First-principles data

compound & space group & case & method & remark & result \\
\hline
monoclinic In₂PSb & Pm, #6 & neutral indium-on-phosphorus antisite (site 2 of 3), 24-atom supercell, referenced to the pure elements & MS0 & doubtful: it includes the strain energy of another functional's geometry & formation energy 1.70 eV \\
Y2PTe & R-3m & neutral Te vacancy, 28-atom cell, from the pure elements & r2SCAN+SOC & doubtful: it includes the strain energy of another functional's geometry & formation energy 3.95 eV \\
rhombohedral Zr₃Pt₄ & R-3, #148 & palladium at the platinum position (site 1 of 3), sublattice concentration 1/16 & TM & - & density of states within about 0.4 eV of the Fermi level 0.656 states/eV per atom \\
monoclinic BaGeAs₂O₈ & C2/m, #12 & neutral missing arsenic atom, calculated in a cell of 36 atoms & evGW@r2SCAN & - & calculated widest gap near the Fermi level 4.563 eV; calculated gap between filled and empty levels 4.563 eV \\
CrGaAl2 & I4/mmm & - & HISS & - & density of states within about 0.4 eV of the Fermi level 0.214 states/eV per atom; largest spin moment on one atom 3.533 μB \\
Ba2HgSbBi & Cmc21 & - & SG4 & doubtful: it includes the strain energy of another functional's geometry & formation energy -0.78 eV per atom \\
triclinic Ga₅Al₂Sb₇ & P1, #1 & neutral missing antimony atom (site 1 of 4), calculated in a cell of 28 atoms & PBEsol & - & mean outward shift of the defect site's first shell of neighbours -0.557 Å; largest shift of a host atom 0.762 Å \\
monoclinic Na₂Pb₂S₃ & C2/m, #12 & - & PBEsol & - & elastic Debye temperature 187.4 K \\